- ferroelectric LiNbO3 (R3c), Bi on Nb's site: r2SCAN with HSE06 band edges (remark: spin-orbit coupling matters here, and is left out; the host's gap is unsure) transition level above valence band (0/-2) 2.83 eV, transition level below conduction band (0/-2) 2.21 eV
- ScAl7N8 (Cm, No. 8), gold substitutional on scandium (Au_Sc), alloy with an ordered atomic arrangement: DFT-HSE06 emission width at 300 K (hole capture at charge -2) 0.50 eV
- HfZrO4 (Pc), Ta on Hf's site next to a vacancy of Zr, polar orthorhombic phase, Hf and Zr in alternate (001) planes, charge -3, atom: O with 1 Ta at 1.83 Å and 1 Hf at 2.09 Å, 1.8 Å from the defect: r2SCAN ΔSCF (remark: such values missed their lab check) core-level O 1s binding-energy shift (relative to the same site in the perfect crystal) -0.39 eV, core-level O 1s binding-energy shift (relative to the mean over O's sites in the perfect crystal) -0.61 eV, initial-state part of the O 1s shift (relative to the same site in the perfect crystal) -0.21 eV, final-state (screening) part of the O 1s shift (relative to the same site in the perfect crystal) -0.18 eV
- intermediate 1 in the scission of the Zr-O bond of ZrO2 (cluster model ZrF3-OZr(OH)3) by HF in an aqueous medium, 3 further explicit waters, etchant at 1 mol/L, a path on which the metal first binds the new group; at this point: with the bond whole and a new group other than water on the metal: B3LYP-D4/C-PCM Zr-O distance (bond to the leaving group) 1.968 Å
- gas-phase dissociative ionization e⁻ + TiCl3(hmds) → TiCl2(hmds) + Cl⁺ + 2 e⁻, hmds: bis(trimethylsilyl)amido: PBE0-D3(BJ)//ωB97X-D3(BJ) (remark: not checked against measurements) thermochemical threshold energy at 0 K 16.87 eV
- HCOOH* → COOH* + H* on EtCp-precovered Mo(110) (2.3 EtCp/nm²), surface cell area 1.75 nm²: rev-vdW-DF2 (remark: this method missed its lab check on clean surfaces' barriers; the barrier may be far too high, as the path may not begin at the reactant's lowest pose; any barrier to entering the layer is left out) energy of the transition state relative to the gas-phase reactant -1.08 eV
- gas-phase abstraction NbH3Cp2 + NH2 → NbH2Cp2 + NH3: transition-state theory with Eckart tunneling on ωB97M-V//ωB97X-D3(BJ) (remark: not checked against measurements; overstated, as the saddle lies below the reactants) log10 of the rate constant in cm³ molecule⁻¹ s⁻¹ (100 °C, high-pressure limit) -11.5, log10 of the rate constant in cm³ molecule⁻¹ s⁻¹ (200 °C, high-pressure limit) -11.7, log10 of the rate constant in cm³ molecule⁻¹ s⁻¹ (300 °C, high-pressure limit) -11.8, log10 of the rate constant in cm³ molecule⁻¹ s⁻¹ (400 °C, high-pressure limit) -11.8
- Pb2ZrTiO6 (R3m), Pd on Ti's site, in the growth that favours it most, with chemical potentials relative to the elements of -0.15 eV for Pd and -8.05 eV for Ti: r2SCAN with HSE06 band edges (remark: the defect may not keep this charge in a larger cell; not checked against measurements) formation energy with Fermi level at valence band top (charge +2) 1.32 eV, formation energy with Fermi level at valence band top (charge +1) 1.19 eV
- a C dangling bond (backed by three Si, a C adatom over a second-layer C) near the interface of SiO2 on the polar faces of 4H-SiC, 0.5 Å into the amorphous SiO2 from interface 1, the Si face, (0001), of 4H-SiC against SiO2, total charge 0, reaction: C• + HF → C-F + H: LC-ωPBE (remark: one path at one site in one model; the released atom ends up bonded, not free; an end point may not be fully relaxed; not checked against measurements) energy of the final state relative to the neutral dangling bond alone and HF in the gas -0.75 eV
- gaseous PtH2(CO)2: ωB97X-D3(BJ) dipole moment 2.02 D
- Ni2Al3 (P-3m1, No. 164), bismuth diffusion via vacancies, from substitutional Bi on the Ni sublattice plus an Ni vacancy, the most stable pair having Bi on an Al site: RPBE on r2SCAN geometries (remark: the same calculation in r2SCAN missed its lab check; an upper bound) activation energy of diffusion at a fixed vacancy concentration 0.95 eV
- zero-bias MIM junction of FE ZrO2(111) (Pca2_1) with Ru(0001) on both sides, 6 cation planes thick, hcp Ru strained to fit the film, abrupt single-domain model, polarization counted from cubic fluorite, with 1/2 N added for each outermost cation at its top interface, polarized toward the top interface, at the interface that the polarization points toward: r2SCAN+rVV10 (remark: not checked against measurements) distance from the film's outermost cations to the electrode's first plane 2.88 Å, buckling of the electrode's first plane 0.18 Å, Bader charge of the nearer half of the electrode 3.45 e/nm², mean Bader charge of the film's outermost N -1.15 e, mean Bader charge of the film's outermost O -1.27 e, greatest height of the film's N beyond its outermost cations 1.75 Å
- polar orthorhombic hafnium dioxide (Pca21, No. 29), magnesium substitutional on hafnium paired with a scandium substitutional on hafnium (Mg_Hf–Sc_Hf), charge 0, spin 1/2, about C1 symmetry, nucleus: Sc with 6 O at 2.02 to 2.26 Å, part of the defect, 4.17 Å from the atom with the most spin: r2SCAN on HSE06 geometries (remark: not checked against measurements; a lower, rearranged state exists; the electron may be partly the host's own; the sign means little, as η is near 1) quadrupole coupling eQVzz/h of ⁴⁵Sc -18.3 MHz
- bare β-Si3N4(0001), N atom (bonded to 2 C and Hf, and to Si of the surface; one of 2 alike) of intact adsorbed HfCp(NMe2)3, coverage 0.67 per nm²: HSE06 ΔSCF on r2SCAN+rVV10 geometries (remark: its lab check passed, but had no case like this; the surface is metastable, as it has a lower form; partly dissociated, with a bond stretched by over 18%; at best metastable, as a reacted form is lower) core-level N 1s binding energy (from the vacuum level of the adsorbate-free surface, calibrated to one measured line) 404.84 eV, core-level N 1s binding-energy shift (relative to the substrate's own line) 2.18 eV
- 4H-silicon carbide, beryllium substitutional on silicon paired with an interstitial hydrogen atom (Be_Si–H_i), 4H polytype, charge 0, spin 1/2, on the quasi-cubic site of Si, about C1 symmetry, nucleus: Be with 1 H at 1.65 Å and 3 C at 1.74 to 1.93 Å, part of the defect, 1.93 Å from the atom with the most spin: DFT-HSE06 principal ⁹Be hyperfine value (smallest in size) 2.01 MHz, principal ⁹Be hyperfine value (middle in size) 6.96 MHz, principal ⁹Be hyperfine value (largest in size) 7.74 MHz
- reaction Al(CH3CH(CH2)CH3)2(Cp)* → Al(CH3CH(CH2)CH3)(Cp)* + CH3CH(CH2)CH3* on Al-terminated D023-ZrAl3(110): rev-vdW-DF2 (remark: this method puts whole depositions too far uphill) reaction energy (each species adsorbed separately) -0.47 eV
- amorphous Ga-Zn oxide (Ga:Zn = 1:5), O atom (bonded to 4 Zn at 1.92 to 2.02 Å), defect-free, quenched sample 7: r2SCAN with semicore states (remark: such values missed their lab check; a learned potential made the glass) quadrupole coupling C_Q of ¹⁷O -1.26 MHz
- α-cristobalite SiO2(101) with 4.9 single silanols per nm², reaction O-SiMeCl2* + NH3 → O-SiMeCl(NH2)* + HCl (co-reactant's ligand exchange; following O-H* + SiMeCl3 → O-SiMeCl2* + HCl; the grafted Si is bonded to one O of the surface), 1.63 nm² cell: r2SCAN+rVV10 change in the cell's outward dipole (after the step, with any gaseous product gone, from the surface before the step) -0.01 e Å
- tetragonal BaTiO3 (P4mm), Pt on Ba's site: DFT-HSE06 (remark: the perfect host is probably unstable at 0 K; a further charge may be stable) highest stable charge 6 e, lowest stable charge 0.00 e
- cubic Y2O3 (Ia-3), Co on Y's site, charge +2, spin 3, on the Y site with 6 O at a mean 2.28 Å, about C1 symmetry, nucleus: O with 1 Co at 1.85 Å and 3 Y at 2.47 to 2.59 Å, 1.85 Å from the atom with the most spin: r2SCAN on HSE06 geometries (remark: a lower, rearranged state exists) quadrupole coupling eQVzz/h of ¹⁷O -2.68 MHz, net spin on the atom (in its Voronoi cell) 0.447 electrons
- Si–Si scission by aqueous N(CH3)4⁺/OH⁻ in SiHF2-SiH3 (Si cluster model), with 3 extra water molecules treated explicitly, 1 mol L⁻¹ preassembled etchant, via an associative pathway: PBE0-D3(BJ)/SMD//B3LYP-D4 (remark: this method missed its lab check) Gibbs energy of the intermediate relative to the separated reactants (adduct, 25 °C) -57.5 kJ/mol, Gibbs energy of the second transition state relative to the separated reactants (Si-Si breaks and H transfer, 25 °C) -5.0 kJ/mol, Gibbs energy of the product complex relative to the separated reactants (25 °C) -151.6 kJ/mol
- β-gallia (C2/m, No. 12), zirconium substitutional on gallium paired with a vacancy on the gallium sublattice (Zr_Ga–V_Ga), lowest-energy configuration for each charge state: DFT-HSE06 (remark: not checked against measurements) change in formation energy at a hydrostatic volume change of -1.5% (charge -2, Fermi level at the valence band top) 156 meV, change in formation energy at a hydrostatic volume change of +1.5% (charge -2, Fermi level at the valence band top) -169 meV, change in formation energy at -2% biaxial strain in the (001) plane (charge -2, Fermi level at the valence band top) 60 meV, change in formation energy at +2% biaxial strain in the (001) plane (charge -2, Fermi level at the valence band top) -399 meV, change in formation energy at -1% strain under uniaxial stress along [100] (charge -2, Fermi level at the valence band top) 81 meV, change in formation energy at +1% strain under uniaxial stress along [100] (charge -2, Fermi level at the valence band top) -95 meV
- single He atom inserted into amorphous Ta4N5, in one cell, at the most stable site, with nearby atoms N 2.44, N 2.44, N 2.47, N 2.49, N 2.51, N 2.51, Ta 2.59, Ta 2.71, Ta 2.76, Ta 3.08, Ta 3.18 Å away: DFT-r2SCAN (remark: a learned potential made the glass) vibrational frequency of He in the fixed host (lowest of three modes) 244 cm⁻¹, vibrational frequency of He in the fixed host (middle of three modes) 386 cm⁻¹, vibrational frequency of He in the fixed host (highest of three modes) 493 cm⁻¹
- the aqueous cleavage of the Si-O bond of Si(OH)F2-OSiH3 (a cluster model of SiO2) by H3PO4, 4 further explicit waters, etchant at 1 mol/L, associative path: LC-ωPBE-D3(BJ)/SMD//B3LYP-D4 (remark: this method missed its lab check) Gibbs energy barrier at 25 °C (largest rise from the reactants or any minimum reached first) 50.7 kJ/mol, log10 of the Eyring rate per bond in s⁻¹ (25 °C, 1 mol/L of etchant) 3.9
- aqueous conversion of [Zr(C4H4O4)(OH)2(H2O)2] (distorted octahedral, singlet, ligand bound by 2 carboxyl O) to [Zr(C4H5O4)(OH)3(H2O)2] (octahedral, singlet, ligand bound by 1 carboxyl O, protonated at carboxyl O), balanced by liquid water; ligand, in any protonation state: succinate: LC-ωPBE-D3(BJ)/SMD//B3LYP-D4 with no outer waters (remark: not checked against measurements) standard Gibbs energy change at 25 °C 3.1 kJ/mol
- an O vacancy in amorphous In-Ge oxide (In:Ge = 5:1), mean over 7 sites with 2 In + 1 Ge around the O site, Fermi level at the conduction band minimum, against ½O2: DFT-HSE06 (remark: a learned potential made the glass; not checked against measurements) formation energy (charge +2) 2.35 eV
- zircon-type hafnium orthosilicate, aluminum substitutional on silicon paired with an interstitial hydrogen atom (Al_Si–H_i), charge 0, atom: O with 1 Al at 1.71 Å and 2 Hf at 2.03 to 2.19 Å, 1.7 Å from the defect: PBEsol ΔSCF on r2SCAN geometries (remark: such values missed their lab check) core-level O 1s binding-energy shift (relative to the perfect crystal) -0.80 eV
- amorphous Ga-Zn-O with Ga:Zn = 1:1, O atom (bonded to 2 Ga and 1 Zn at 1.85 to 1.99 Å), pristine structure from quench run 6: LAK on r2SCAN geometries (remark: such values missed their lab check; a learned potential made the glass) quadrupole coupling C_Q of ¹⁷O 4.46 MHz
- protonolysis reaction BCl2F(g) + HF(g) → BClF2(g) + HCl(g): CCSD(T)//ωB97X-D3(BJ) reaction enthalpy at 298 K -65.0 kJ/mol
- amorphous mixed oxide of indium, gallium and zinc in the atomic proportions 1:3:2, hydroxyl's O at interstitial H (charge +1): r2SCAN with a full core hole (remark: such values missed their lab check; a learned potential made the glass; some sites include a lasting rearrangement of the glass) shift of the onset of the O K-edge absorption (relative to the same atom without the defect, highest of 35 sites) 2.39 eV, scatter (1σ) of the shift of the onset of the O K-edge absorption (over 35 sites) 0.35 eV, shift of the onset of the O K-edge absorption (relative to the same atom without the defect, mean over the 3 sites where it's bonded to 2 Ga) 1.88 eV, shift of the onset of the O K-edge absorption (relative to the same atom without the defect, mean over the 5 sites where it's bonded to 1 Ga and 1 Zn) 1.65 eV, shift of the onset of the O K-edge absorption (relative to the same atom without the defect, mean over the 3 sites where it's bonded to 1 Ga and 2 Zn) 1.93 eV, shift of the onset of the O K-edge absorption (relative to the same atom without the defect, mean over the 6 sites where it's bonded to 1 In and 1 Ga) 1.90 eV
- gaseous AsEt2, name: diethylarsenic: binary-encounter-Bethe (BEB) theory on Hartree-Fock orbitals with an ωB97M-V threshold (remark: this method missed its lab check) peak total electron-impact ionization cross section 15.3 Å²
- cubic gallium(III) arsenide, selenium substitutional on arsenic paired with a silicon substitutional on arsenic (Se_As–Si_As), charge 0, Cs symmetry, local vibrational mode: the highest of 3: HSE06 at r2SCAN's lattice harmonic wavenumber (64-site cell, one k-point) 404 cm-1